CoIn2 (I4/mcm) / MACE-MPA-0 (machine-learned potential) (remark: without LO-TO splitting) / highest zone-center phonon frequency: 194 cm⁻¹
RbSnCl3 (P2_1/m), (100) slab, film 11.0 angstroms in thickness / MACE-MPA-0+D3(BJ) (machine-learned potential) / surface energy: 0.2 J/m²
ScAuZnAl (F-43m), (110) slab, film 11.4 angstroms in thickness / MGGAC / work function: 4.2 eV
Ti4Fe5Ga (P4/mmm), (110) slab, film 4.1 angstroms in thickness / GGA-PBEsol (remark: doubtful) / density of states within about 0.2 eV of the Fermi level: 1.280 states/eV per atom / spin polarisation near the Fermi level: -49.31 % / largest spin moment on one atom: 1.599 μB
AgRh3NiPt4 (Fmm2) / PBEsol+DMFT / calculated band gap: 0.0 eV
RuNiGaAl (Pmmm) / r²SCAN / lattice constant a: 3.031 Å / lattice constant b: 4.068 Å / lattice constant c: 4.091 Å
In6Ga2As7Sb (Cm), Mg substituting for In (site 2 of 6), 1 in 18 / MACE-MPA-0 (machine-learned potential) / substitution energy: -0.5 eV
La5Ag4Al (P4/mmm), (110) surface, 10.6 Å film / HISS (remark: doubtful: it includes the strain energy of another functional's geometry) / surface energy: 0.8 J/m²
Ba2Se3 (Cmc2_1), (010) slab, film 17.6 angstroms in thickness / GGA-PBEsol / surface energy: 0.4 J/m²
NaAlI4 (I-4), Si incorporated on the Al sublattice (SiAl), substitution level 1/8 / GGA-PBEsol / net spin moment of the cell: 1 μB / largest spin moment on one atom: 0.238 μB
GeS2 (P42/nmc), Fe substituting for Ge, 1 in 8 / LDA (remark: doubtful: the moment doesn't fit the electron count, so bands are partly filled on this k-mesh) / net spin moment of the cell: 3.039 μB / largest spin moment on one atom: 2.601 μB
Zr2Ni12Si7 (P-3), As incorporated on the Si sublattice (AsSi) (6-fold site), substitution level 1/14 / r²SCAN / substitution energy: 0.4 eV